Computed values

Within r2SCAN, tetragonal BaZn4Ge2Si (No. 123) is found to have a room-temperature resistivity of 44.3 μΩ cm.

Within PBEsol, tetragonal InZr2Ti (No. 123) is found to have a room-temperature resistivity of 42.8 μΩ cm.

tetragonal Nb2TiMo2 (No. 139) was studied in r2SCAN, where its room-temperature resistivity equals 35.8 μΩ cm.

tetragonal Zr3C2N (No. 139) was studied in PBEsol, where its room-temperature resistivity equals 14.8 μΩ cm.

Within r2SCAN, tetragonal MgTiGa2 (No. 123) is found to have a room-temperature resistivity of 10.7 μΩ cm.

trigonal Hf2O (No. 164) (on the lattice of Ti2O) was studied in PBEsol, where its room-temperature resistivity equals 12.6 μΩ cm.

tetragonal Y3Rh2Ag (No. 123) was studied in PBEsol, where its room-temperature resistivity equals 14.5 μΩ cm.

trigonal CaIn2Sn2 (No. 164) was studied in r2SCAN, where its room-temperature resistivity equals 57.5 μΩ cm.

Within PBEsol, tetragonal LaNiAl (No. 129) is found to have a room-temperature resistivity of 49.9 μΩ cm.

Within PBEsol, tetragonal LuCoIn5 (No. 123) is found to have a room-temperature resistivity of 13.3 μΩ cm.

tetragonal CaCo2SiP (No. 107) was studied in PBEsol, where its room-temperature resistivity equals 19.2 μΩ cm.

TaIrGe (P-6m2) was studied in PBEsol, where its room-temperature resistivity equals 19.6 μΩ cm.